Relaxed structures from a DFT study of the etch step (*Si)2(*SiCl)SiCl + Cl(g) → (*Si)(*SiCl)SiCl2 + *Si• (Cl• breaking the Si-Si back bond; biaxially strained by +2%) on Si(100)-(2×1), with one Cl on each dimer atom

They can include metastable forms and reference structures, such as a clean host or a free molecule. Learned potentials proposed many of the starting structures, and made any amorphous part.

A slab (Cl8H16Si56), relaxed in r2SCAN+rVV10 with the first 32 atoms held:
80
Lattice="11.089 0 0 0 11.089 0 0 0 27.5" pbc="T T F"
H 0.821 0.821 6.004
H 6.364 0.82 6
H 1.951 1.951 6.004
H 7.497 1.952 6
H 3.594 3.594 6.004
H 9.137 3.592 6
H 4.723 4.723 6.004
H 10.269 4.724 6
H 0.82 6.364 6
H 6.366 6.366 6.004
H 1.952 7.497 6
H 7.495 7.495 6.004
H 3.592 9.137 6
H 9.138 9.138 6.004
H 4.724 10.269 6
H 10.268 10.268 6.004
Si 0 0 6.927
Si 5.545 0 6.927
Si 2.772 2.772 6.927
Si 8.317 2.772 6.927
Si 0 5.545 6.927
Si 5.545 5.545 6.927
Si 2.772 8.317 6.927
Si 8.317 8.317 6.927
Si 4.158 1.386 8.286
Si 9.703 1.386 8.286
Si 1.386 4.158 8.286
Si 6.931 4.158 8.286
Si 4.158 6.931 8.286
Si 9.703 6.931 8.286
Si 1.386 9.703 8.286
Si 6.931 9.703 8.286
Si 8.294 0.023 9.62
Si 5.567 2.75 9.62
Si 11.066 2.795 9.62
Si 8.339 5.522 9.62
Si 2.75 5.567 9.62
Si 0.023 8.294 9.62
Si 5.522 8.339 9.62
Si 2.795 11.066 9.62
Si 1.386 1.386 10.872
Si 4.158 4.158 10.871
Si 6.93 6.931 10.872
Si 9.703 9.703 10.872
Si 6.93 1.386 11.043
Si 9.703 4.158 11.043
Si 1.386 6.931 11.043
Si 4.158 9.703 11.043
Si 0 0 12.169
Si 2.772 2.772 12.169
Si 5.544 5.544 12.169
Si 8.317 8.317 12.169
Si 5.544 0 12.424
Si 8.316 2.772 12.424
Si 0 5.545 12.425
Si 2.772 8.317 12.425
Si 9.778 1.311 13.643
Si 4.082 1.462 13.643
Si 1.462 4.082 13.643
Si 6.855 4.234 13.643
Si 4.234 6.855 13.644
Si 9.627 7.007 13.643
Si 7.006 9.627 13.643
Si 1.31 9.779 13.644
Si 2.246 0.526 14.829
Si 0.525 2.247 14.829
Si 5.019 3.297 14.829
Si 3.298 5.018 14.829
Si 7.791 6.07 14.829
Si 6.07 7.791 14.829
Si 10.563 8.842 14.829
Si 8.842 10.564 14.829
Cl 2.731 0.041 16.772
Cl 0.039 2.732 16.772
Cl 5.505 2.812 16.772
Cl 2.813 5.503 16.773
Cl 8.276 5.584 16.772
Cl 5.585 8.276 16.772
Cl 11.048 8.357 16.772
Cl 8.356 11.049 16.772

A slab (Cl9H16Si56), relaxed in r2SCAN+rVV10 with the first 32 atoms held:
81
Lattice="11.089 0 0 0 11.089 0 0 0 27.5" pbc="T T F"
H 0.821 0.821 6.004
H 6.364 0.82 6
H 1.951 1.951 6.004
H 7.497 1.952 6
H 3.594 3.594 6.004
H 9.137 3.592 6
H 4.723 4.723 6.004
H 10.269 4.724 6
H 0.82 6.364 6
H 6.366 6.366 6.004
H 1.952 7.497 6
H 7.495 7.495 6.004
H 3.592 9.137 6
H 9.138 9.138 6.004
H 4.724 10.269 6
H 10.268 10.268 6.004
Si 0 0 6.927
Si 5.545 0 6.927
Si 2.772 2.772 6.927
Si 8.317 2.772 6.927
Si 0 5.545 6.927
Si 5.545 5.545 6.927
Si 2.772 8.317 6.927
Si 8.317 8.317 6.927
Si 4.158 1.386 8.286
Si 9.703 1.386 8.286
Si 1.386 4.158 8.286
Si 6.931 4.158 8.286
Si 4.158 6.931 8.286
Si 9.703 6.931 8.286
Si 1.386 9.703 8.286
Si 6.931 9.703 8.286
Si 8.288 0.024 9.621
Si 5.555 2.755 9.621
Si 11.073 2.794 9.624
Si 8.354 5.514 9.622
Si 2.749 5.565 9.624
Si 0.028 8.282 9.615
Si 5.52 8.342 9.619
Si 2.788 11.079 9.619
Si 9.702 9.689 10.847
Si 1.389 1.394 10.888
Si 4.14 4.151 10.886
Si 6.935 6.93 10.855
Si 6.914 1.393 11.039
Si 4.16 9.717 11.033
Si 9.726 4.16 11.057
Si 1.392 6.927 11.052
Si 11.081 11.067 12.142
Si 2.766 2.774 12.22
Si 5.537 5.547 12.152
Si 8.321 8.309 12.152
Si 5.527 0.012 12.434
Si 8.307 2.778 12.408
Si 2.773 8.334 12.416
Si 0.028 5.543 12.466
Si 9.742 1.272 13.585
Si 6.865 4.268 13.62
Si 4.3 6.932 13.566
Si 9.632 7.011 13.641
Si 7.013 9.635 13.608
Si 1.307 9.788 13.638
Si 4.069 1.466 13.7
Si 1.453 4.045 13.728
Si 0.414 2.199 14.827
Si 7.792 6.095 14.825
Si 6.088 7.819 14.808
Si 10.56 8.847 14.82
Si 8.836 10.548 14.812
Si 2.204 0.519 14.877
Si 5.139 3.262 14.874
Si 3.128 4.549 15.372
Cl 2.886 6.421 16.258
Cl 6.001 2.57 16.616
Cl 10.632 2.693 16.633
Cl 5.668 8.385 16.743
Cl 8.237 5.634 16.782
Cl 10.983 8.376 16.78
Cl 2.675 10.957 16.775
Cl 8.372 10.965 16.77
Cl 2.71 3.365 17.04

A slab (Cl9H16Si56, net moment 1 μB), relaxed in r2SCAN+rVV10 with the first 32 atoms held:
81
Lattice="11.089 0 0 0 11.089 0 0 0 27.5" pbc="T T F"
H 0.821 0.821 6.004
H 6.364 0.82 6
H 1.951 1.951 6.004
H 7.497 1.952 6
H 3.594 3.594 6.004
H 9.137 3.592 6
H 4.723 4.723 6.004
H 10.269 4.724 6
H 0.82 6.364 6
H 6.366 6.366 6.004
H 1.952 7.497 6
H 7.495 7.495 6.004
H 3.592 9.137 6
H 9.138 9.138 6.004
H 4.724 10.269 6
H 10.268 10.268 6.004
Si 0 0 6.927
Si 5.545 0 6.927
Si 2.772 2.772 6.927
Si 8.317 2.772 6.927
Si 0 5.545 6.927
Si 5.545 5.545 6.927
Si 2.772 8.317 6.927
Si 8.317 8.317 6.927
Si 4.158 1.386 8.286
Si 9.703 1.386 8.286
Si 1.386 4.158 8.286
Si 6.931 4.158 8.286
Si 4.158 6.931 8.286
Si 9.703 6.931 8.286
Si 1.386 9.703 8.286
Si 6.931 9.703 8.286
Si 8.287 0.024 9.62
Si 5.553 2.756 9.623
Si 11.071 2.794 9.626
Si 8.355 5.517 9.622
Si 2.748 5.563 9.625
Si 0.028 8.279 9.616
Si 5.522 8.34 9.618
Si 2.79 11.082 9.615
Si 9.697 9.683 10.845
Si 1.387 1.392 10.888
Si 4.137 4.149 10.893
Si 6.932 6.921 10.855
Si 6.913 1.394 11.04
Si 4.157 9.722 11.022
Si 9.725 4.159 11.063
Si 1.391 6.922 11.055
Si 11.074 11.065 12.136
Si 2.764 2.767 12.228
Si 5.534 5.547 12.154
Si 8.318 8.303 12.152
Si 5.53 0.005 12.428
Si 8.3 2.78 12.415
Si 2.771 8.348 12.395
Si 0.032 5.535 12.479
Si 4.319 6.979 13.54
Si 9.737 1.265 13.584
Si 6.846 4.264 13.629
Si 9.625 7.001 13.642
Si 7.021 9.639 13.611
Si 1.297 9.778 13.626
Si 4.065 1.444 13.695
Si 1.445 4.018 13.752
Si 0.405 2.179 14.828
Si 7.78 6.093 14.829
Si 6.096 7.839 14.809
Si 10.558 8.835 14.814
Si 8.841 10.544 14.809
Si 2.197 0.497 14.871
Si 5.129 3.227 14.883
Si 3.102 4.452 15.439
Cl 2.952 6.355 16.252
Cl 6.003 2.524 16.615
Cl 10.618 2.676 16.633
Cl 5.659 8.391 16.746
Cl 8.23 5.631 16.785
Cl 10.999 8.362 16.77
Cl 2.677 10.921 16.761
Cl 8.383 10.946 16.774
Cl 2.692 3.3 17.111

A slab (Cl9H16Si56, net moment 1 μB), relaxed in r2SCAN+rVV10 with the first 32 atoms held:
81
Lattice="11.089 0 0 0 11.089 0 0 0 27.5" pbc="T T F"
H 0.821 0.821 6.004
H 6.364 0.82 6
H 1.951 1.951 6.004
H 7.497 1.952 6
H 3.594 3.594 6.004
H 9.137 3.592 6
H 4.723 4.723 6.004
H 10.269 4.724 6
H 0.82 6.364 6
H 6.366 6.366 6.004
H 1.952 7.497 6
H 7.495 7.495 6.004
H 3.592 9.137 6
H 9.138 9.138 6.004
H 4.724 10.269 6
H 10.268 10.268 6.004
Si 0 0 6.927
Si 5.545 0 6.927
Si 2.772 2.772 6.927
Si 8.317 2.772 6.927
Si 0 5.545 6.927
Si 5.545 5.545 6.927
Si 2.772 8.317 6.927
Si 8.317 8.317 6.927
Si 4.158 1.386 8.286
Si 9.703 1.386 8.286
Si 1.386 4.158 8.286
Si 6.931 4.158 8.286
Si 4.158 6.931 8.286
Si 9.703 6.931 8.286
Si 1.386 9.703 8.286
Si 6.931 9.703 8.286
Si 8.294 0.023 9.62
Si 5.567 2.749 9.621
Si 11.066 2.796 9.621
Si 8.34 5.521 9.621
Si 2.75 5.566 9.62
Si 0.023 8.293 9.62
Si 5.521 8.339 9.62
Si 2.794 11.069 9.621
Si 1.386 1.39 10.874
Si 4.158 4.158 10.873
Si 6.931 6.932 10.872
Si 9.703 9.702 10.869
Si 6.932 1.386 11.042
Si 9.703 4.158 11.045
Si 1.385 6.928 11.041
Si 4.159 9.704 11.04
Si 0 0 12.164
Si 2.773 2.777 12.176
Si 5.547 5.539 12.17
Si 8.317 8.317 12.168
Si 8.316 2.772 12.427
Si 11.087 5.547 12.429
Si 2.77 8.317 12.419
Si 5.546 11.088 12.424
Si 9.78 1.308 13.639
Si 4.083 1.458 13.643
Si 4.239 6.863 13.636
Si 9.625 7.01 13.645
Si 7.008 9.627 13.643
Si 1.309 9.777 13.636
Si 1.453 4.08 13.655
Si 6.857 4.234 13.652
Si 2.251 0.515 14.825
Si 0.527 2.231 14.834
Si 5.022 3.287 14.835
Si 3.307 5.018 14.821
Si 7.797 6.07 14.841
Si 6.074 7.792 14.835
Si 10.566 8.845 14.831
Si 8.844 10.564 14.83
Cl 2.74 0.026 16.764
Cl 0.055 2.694 16.774
Cl 5.491 2.817 16.783
Cl 2.92 5.594 16.777
Cl 8.3 5.588 16.774
Cl 5.585 8.283 16.773
Cl 11.065 8.355 16.759
Cl 8.356 11.049 16.77
Cl 0.821 5.518 18.72

A slab (Cl9H16Si56), relaxed in r2SCAN+rVV10 with the first 32 atoms held:
81
Lattice="11.089 0 0 0 11.089 0 0 0 27.5" pbc="T T F"
H 0.821 0.821 6.004
H 6.364 0.82 6
H 1.951 1.951 6.004
H 7.497 1.952 6
H 3.594 3.594 6.004
H 9.137 3.592 6
H 4.723 4.723 6.004
H 10.269 4.724 6
H 0.82 6.364 6
H 6.366 6.366 6.004
H 1.952 7.497 6
H 7.495 7.495 6.004
H 3.592 9.137 6
H 9.138 9.138 6.004
H 4.724 10.269 6
H 10.268 10.268 6.004
Si 0 0 6.927
Si 5.545 0 6.927
Si 2.772 2.772 6.927
Si 8.317 2.772 6.927
Si 0 5.545 6.927
Si 5.545 5.545 6.927
Si 2.772 8.317 6.927
Si 8.317 8.317 6.927
Si 4.158 1.386 8.286
Si 9.703 1.386 8.286
Si 1.386 4.158 8.286
Si 6.931 4.158 8.286
Si 4.158 6.931 8.286
Si 9.703 6.931 8.286
Si 1.386 9.703 8.286
Si 6.931 9.703 8.286
Si 8.296 0.019 9.614
Si 5.555 2.759 9.617
Si 11.077 2.786 9.606
Si 8.321 5.53 9.592
Si 2.756 5.563 9.613
Si 0.034 8.285 9.606
Si 5.523 8.337 9.617
Si 2.791 11.081 9.64
Si 9.724 9.695 10.843
Si 1.393 1.425 10.917
Si 4.174 4.189 10.887
Si 6.943 6.939 10.867
Si 6.91 1.385 11.021
Si 9.666 4.134 10.97
Si 1.395 6.914 11.033
Si 4.156 9.688 11.048
Si 8.341 8.325 12.113
Si 0.016 11.062 12.127
Si 2.819 2.826 12.2
Si 5.588 5.545 12.156
Si 11 5.546 12.322
Si 5.533 0.009 12.404
Si 8.317 2.754 12.375
Si 2.774 8.283 12.434
Si 1.152 3.907 13.496
Si 9.715 1.217 13.564
Si 6.908 4.236 13.611
Si 4.356 6.9 13.639
Si 9.616 7.007 13.598
Si 7.047 9.651 13.565
Si 1.312 9.754 13.616
Si 4.062 1.456 13.654
Si 2.218 0.497 14.794
Si 0.4 2.087 14.773
Si 5.188 3.168 14.816
Si 7.809 6.085 14.797
Si 6.168 7.868 14.772
Si 10.58 8.809 14.765
Si 8.855 10.501 14.789
Si 3.98 5.198 15.212
Cl 1.766 5.126 15.318
Cl 5.865 2.459 16.63
Cl 5.687 8.588 16.649
Cl 10.992 2.669 16.689
Cl 8.307 5.601 16.742
Cl 0.009 8.292 16.702
Cl 2.684 0.066 16.757
Cl 8.455 10.986 16.751
Cl 4.274 5.618 17.191

A slab (Cl9H16Si56, net moment 1 μB), relaxed in r2SCAN+rVV10 with the first 32 atoms held:
81
Lattice="11.089 0 0 0 11.089 0 0 0 27.5" pbc="T T F"
H 0.821 0.821 6.004
H 6.364 0.82 6
H 1.951 1.951 6.004
H 7.497 1.952 6
H 3.594 3.594 6.004
H 9.137 3.592 6
H 4.723 4.723 6.004
H 10.269 4.724 6
H 0.82 6.364 6
H 6.366 6.366 6.004
H 1.952 7.497 6
H 7.495 7.495 6.004
H 3.592 9.137 6
H 9.138 9.138 6.004
H 4.724 10.269 6
H 10.268 10.268 6.004
Si 0 0 6.927
Si 5.545 0 6.927
Si 2.772 2.772 6.927
Si 8.317 2.772 6.927
Si 0 5.545 6.927
Si 5.545 5.545 6.927
Si 2.772 8.317 6.927
Si 8.317 8.317 6.927
Si 4.158 1.386 8.286
Si 9.703 1.386 8.286
Si 1.386 4.158 8.286
Si 6.931 4.158 8.286
Si 4.158 6.931 8.286
Si 9.703 6.931 8.286
Si 1.386 9.703 8.286
Si 6.931 9.703 8.286
Si 8.287 0.024 9.62
Si 5.553 2.756 9.622
Si 11.071 2.794 9.626
Si 8.355 5.516 9.623
Si 2.748 5.563 9.624
Si 0.028 8.279 9.615
Si 5.522 8.34 9.617
Si 2.789 11.082 9.614
Si 9.698 9.684 10.845
Si 1.387 1.392 10.887
Si 4.135 4.147 10.891
Si 6.931 6.922 10.857
Si 6.914 1.395 11.039
Si 4.158 9.723 11.021
Si 9.725 4.158 11.063
Si 1.391 6.921 11.054
Si 11.074 11.065 12.136
Si 2.763 2.766 12.225
Si 5.532 5.544 12.155
Si 8.32 8.304 12.152
Si 5.531 0.007 12.427
Si 8.301 2.78 12.415
Si 2.768 8.351 12.393
Si 0.033 5.534 12.479
Si 4.326 6.99 13.532
Si 9.737 1.266 13.584
Si 6.847 4.263 13.631
Si 9.627 7.001 13.642
Si 7.024 9.642 13.609
Si 1.296 9.779 13.627
Si 4.065 1.444 13.694
Si 1.446 4.016 13.749
Si 0.405 2.18 14.828
Si 7.781 6.094 14.829
Si 6.101 7.843 14.808
Si 10.559 8.834 14.814
Si 8.843 10.544 14.811
Si 2.198 0.499 14.871
Si 5.13 3.226 14.882
Si 3.101 4.446 15.436
Cl 2.953 6.353 16.241
Cl 6.003 2.523 16.614
Cl 10.617 2.685 16.63
Cl 5.657 8.394 16.742
Cl 8.224 5.635 16.787
Cl 11.003 8.355 16.769
Cl 2.679 10.923 16.761
Cl 8.387 10.947 16.776
Cl 2.693 3.302 17.114

A slab (Cl9H16Si56, net moment 1 μB), relaxed in r2SCAN+rVV10 with the first 32 atoms held:
81
Lattice="11.089 0 0 0 11.089 0 0 0 27.5" pbc="T T F"
H 0.821 0.821 6.004
H 6.364 0.82 6
H 1.951 1.951 6.004
H 7.497 1.952 6
H 3.594 3.594 6.004
H 9.137 3.592 6
H 4.723 4.723 6.004
H 10.269 4.724 6
H 0.82 6.364 6
H 6.366 6.366 6.004
H 1.952 7.497 6
H 7.495 7.495 6.004
H 3.592 9.137 6
H 9.138 9.138 6.004
H 4.724 10.269 6
H 10.268 10.268 6.004
Si 0 0 6.927
Si 5.544 0 6.927
Si 2.772 2.772 6.927
Si 8.317 2.772 6.927
Si 0 5.544 6.927
Si 5.544 5.544 6.927
Si 2.772 8.317 6.927
Si 8.317 8.317 6.927
Si 4.158 1.386 8.286
Si 9.703 1.386 8.286
Si 1.386 4.158 8.286
Si 6.931 4.158 8.286
Si 4.158 6.931 8.286
Si 9.703 6.931 8.286
Si 1.386 9.703 8.286
Si 6.931 9.703 8.286
Si 8.293 0.029 9.62
Si 5.561 2.763 9.622
Si 11.065 2.795 9.617
Si 8.323 5.527 9.615
Si 2.754 5.568 9.624
Si 0.038 8.289 9.616
Si 5.523 8.335 9.626
Si 2.801 11.051 9.623
Si 9.722 9.707 10.845
Si 1.394 1.385 10.857
Si 4.169 4.181 10.892
Si 6.925 6.93 10.888
Si 6.922 1.402 11.039
Si 9.683 4.158 11.021
Si 1.395 6.925 11.054
Si 4.159 9.681 11.063
Si 8.341 8.331 12.137
Si 2.773 2.784 12.155
Si 5.551 5.553 12.226
Si 0.012 11.085 12.152
Si 5.537 0.015 12.414
Si 8.31 2.785 12.428
Si 11.055 5.548 12.393
Si 2.782 8.284 12.478
Si 1.328 3.991 13.534
Si 9.764 1.292 13.609
Si 4.053 1.468 13.63
Si 9.626 7.02 13.627
Si 7.051 9.668 13.584
Si 1.315 9.778 13.641
Si 6.873 4.251 13.695
Si 4.299 6.871 13.749
Si 2.223 0.534 14.828
Si 0.474 2.214 14.809
Si 6.137 7.911 14.828
Si 10.571 8.846 14.814
Si 8.862 10.563 14.811
Si 5.089 3.186 14.882
Si 7.818 6.118 14.871
Si 3.867 5.214 15.434
Cl 1.959 5.361 16.238
Cl 5.79 2.314 16.615
Cl 5.637 8.786 16.632
Cl 11.013 2.655 16.744
Cl 2.683 0.089 16.786
Cl 8.482 5.638 16.762
Cl 11.049 8.403 16.769
Cl 8.46 11.022 16.775
Cl 5.012 5.624 17.111
